WRe2O6 (P42/mnm)
functional: r2SCAN
magnetic moment: 0.0 μB/atom

CdZnO2 (I-42d)
functional: HSE06
magnetic moment: 0.0 μB/atom

CaYTa2O3N3 (R3)
functional: HSE06
formation enthalpy: -2.3 eV per atom

LaPaO4 (I41/amd)
functional: HSE06
computed energy gap: 4.6 eV

Cs2CdGeTe4 (I-42m)
functional: r2SCAN+rVV10
atomic volume: 38 Å^3/atom

Zn2SiS2 (R3m), temperature: 300
functional: Boltzmann equation in the hybrid HSE06
HSE06-BTE ⟨κl⟩ at room temperature: 20.82 W/m-K
smallest eigenvalue of κ_lat (HSE06, phonon BTE, T = 300 K): 18.46 W/m-K
HSE06 Boltzmann-transport lattice thermal conductivity anisotropy (highest/lowest direction) at room temperature: 1.19
phonon ⟨Γ/ω⟩ at room temperature (HSE06, BTE): 1.50 %
relative weight of the Wigner coherence term in κ_lat at room temperature (BTE with the HSE06 hybrid functional): 1.01 %

VWO4 (P-1)
functional: HSEsol
computed Eg^dir: 1.73 eV
theoretical density: 8.00 g cm⁻³
formation energy with respect to competing phases: 45 meV atom⁻¹

BeAl3 (Pm-3m)
functional: PBEsol
atomic volume: 14 Å^3/atom